formula; symmetry; case; functional; result; measured
Pt8Te; I4/mmm; (001) surface, 4.0 Å film; r²SCAN+SOC; work function φ 5.37 eV; -
tetragonal Tl2SeCl2Br4; I4/m; (101)-oriented surface, d_slab = 5.8 Å; HSE; E_vac − E_VBM 7.20 eV; -
orthorhombic FeNi5B6; Amm2; neutral iron-on-nickel antisite (Fe_Ni) (site 2 of 3), supercell of 36 atoms; r²SCAN+rVV10; "D(E) averaged from about 0.4 eV below to about 0.4 eV above E_F 0.308 states/eV per atom; spin polarization near the Fermi level -7.23 %; net spin magnetic moment per cell 6.54 Bohr magnetons; largest atomic spin magnetic moment 1.699 Bohr magnetons"; -
cubic TlCl (thallous chloride); Fm-3m; (001)-oriented surface, d_slab = 9.5 Å; evGW0@r²SCAN; computed E_g (direct) 5.290 eV; bulk TlCl (Pm-3m): smallest direct gap = 3.42 eV
Zr3GeO8; I-42m; neutral Ge-on-Zr antisite (4-fold site), 24-atom cell, from the pure elements; GGA-PBEsol; formation energy 5.77 eV; -
monoclinic TlInTiF6; Cm; (010)-oriented surface, d_slab = 12.1 Å; HISS; computed energy band gap 3.86 eV; -
tetragonal Ag5Al2; I4/mmm; (110)-oriented surface, d_slab = 6.5 Å; PET-MAD-S 1.6 (machine-learned potential); surface energy σ 0.99 J/m2; -
cubic NaLi2Sb; Fm-3m; (110)-oriented surface, d_slab = 16.7 Å; r²SCAN+rVV10; electron affinity 2.67 eV; -